First-principles data

compound & space group & case & method & result \\
\hline
ErNiZnSi2 & I-4m2 & (110) surface, no spin & r²SCAN & work function φ 4.22 eV \\
CaLu2O4 & Fd-3m, cubic & - & r²SCAN & magnetic moment 0.00 μ_B/atom \\